At the GGA-PBEsol level, Cr₃GeP (Cmcm) shows a mean atomic volume of 13 Å^3/atom.

At the PET-OMat-S (machine-learned potential) level, La₃Li₃Sb₄ (I4̄3d) shows a mean atomic volume of 25 Å^3/atom.

At the r²SCAN level, chalcopyrite magnesium germanium diarsenide (P = 2 GPa) shows a mean atomic volume of 24 Å^3/atom.

At the rev-vdW-DF2 level, AgSe₂O₅ (C2/c) shows a mean atomic volume of 15 Å^3/atom.